crystal	symmetry	system	functional	remark	result
H/Ge(111) at a coverage of one H on every top-layer Ge atom	-	etch step (*Ge)3GeF + HF(g) + H2O(g) → (*Ge)2GeF2 + *GeH + H2O(g) (HF breaking the Ge-Ge back bond, with H2O as the proton's relay), 1.25 nm² cell	r2SCAN+rVV10	not checked against measurements	coadsorption energy E_coads of both reactant molecules (negative = bound) -0.98 eV; net energy change from isolated reactants to isolated products 0.24 eV; energy of reaction from infinitely separated reactants to surface-bound products prior to desorption -0.08 eV; E_des of the gaseous product 0.32 eV
InP	F-43m, cubic	B substituting for In at the (110) antiphase boundary, after sliding sideways from the ideal structure, charge 0	r2SCAN	-	boron Bader net charge at the nearest site to the fault plane 0.25 e; nearest-neighbor distance of B on the site nearest the fault plane 2.05 Å; Bader charge on B in the bulk-like region far from the fault 0.53 e; nearest-neighbor distance of B far from the fault 2.081 Å; relaxation volume Ω_rel in the bulk-like region distant from the fault -36.4 Å3
sandwich of non-crystalline HfO2 between TiN(001) slabs (oxygen content raised by 5.2 atoms per nm²)	-	model's 2 O atoms bonded to two Hf and two Ti in the amorphous HfO2 in a stack	PBEsol on r2SCAN geometries	atoms' shifts narrowly missed their lab check; one small model of the interface; the stack has a lower, rebuilt form; the shift's zero is unsure by a few tenths of an eV	average initial-state O 1s core-level shift relative to the mean line in amorphous HfO2 3 to 5.5 Å from the metal 0.39 eV; lowest oxygen 1s core-level binding-energy shift (initial state) from the average over the amorphous HfO2 region 3 to 5.5 Å from the metal 0.38 eV; max. initial-state O 1s BE shift vs. the mean BE in a-HfO2, 3–5.5 Å from the metal 0.40 eV
bare W(110)	-	reaction Hf(NMe2)4 → Hf(NMe2)3* + NMe2* (Hf(NMe2)4 = tetrakis(dimethylamido)hafnium) at a full inhibitor layer of benzaldehyde (bound by benzaldehyde → C7H5O* + ½ H2; 2.0 per nm²), 1.48 nm² cell, gas at 10 Pa	transition-state theory on optB88-vdW//r2SCAN+rVV10	not checked against measurements; from a constrained structure, not a true saddle; the inhibitors move aside, over an unknown barrier; with estimated vibrations	log10(r_net / s⁻¹) per site at 150 °C, competing reactions neglected -8.7; log10(r_net / s⁻¹) per site at 250 °C, competing reactions neglected -8.4; log10(r_net / s⁻¹) per site at 350 °C, competing reactions neglected -8.1
Ta2Si	I4/mcm, tetragonal	stoichiometric crystal	RPBE + transition-state theory with r2SCAN vibrations	the same calculation in r2SCAN missed its lab check on diffusion in compounds; a lower path may exist	activation energy for net-transport (non-tracer) diffusion of Ta in the basal plane at 300 °C 5.31 eV; base-10 logarithm of the in-plane (basal) diffusion coefficient of Ta for net transport rather than tracer motion, in cm²/s, at 100 °C -72.9; base-10 logarithm of the in-plane (basal) diffusion coefficient of Ta for net transport rather than tracer motion, in cm²/s, at 300 °C -47.9; base-10 logarithm of the in-plane (basal) diffusion coefficient of Ta for net transport rather than tracer motion, in cm²/s, at 400 °C -40.9
am-Ga2O3	-	Ga atom (bonded to 4 O; 2.01 Å from the defect) at an O vacancy (charge +2; the missing O was bonded to 3 Ga; nearest metals Ga at 1.9 Å, Ga at 2.0 Å, Ga at 2.1 Å, Ga at 2.7 Å and Ga at 2.9 Å)	HSE06 on r2SCAN geometries	such values missed their lab check; a learned potential made the glass	C_Q(⁷¹Ga) 8.0 MHz
GaN in the flat-layer P6_3/mmc-type hexagonal structure (planarity imposed), 16.7% of cation sites occupied by Yb	-	stress-free, one quasi-random Ga40Yb8N48 cell	LDA	not checked against measurements	a-axis lattice constant 3.386 Å; c-axis lattice parameter 4.643 Å
amorphous Si3N4 with 4.3 NH2 and 4.3 NH per nm²	-	reaction N-H* + Hf(OiPr)4 → N-Hf(OiPr)3* + iPrOH (Hf(OiPr)4 = tetraisopropoxohafnium) at a full inhibitor layer of acetylacetone (enol) (bound by Hacac + NH2* → C5H7O2* + NH3; 3.4 per nm²), 1.16 nm² cell, gas at 10 Pa	transition-state theory on rev-vdW-DF2//r2SCAN+rVV10	not checked against measurements; crowded by its periodic images; from a constrained structure, not a true saddle; its edge-sharing tetrahedra may be unusually reactive; one patch of a glass that a learned potential made; the slab has a lower form; with estimated vibrations	Arrhenius E_a of the reaction from the adsorbed state at 250 °C 5.66 eV; log10 of the surface reaction rate constant relative to the adsorbed state, k in s⁻¹, T = 250 °C -41.5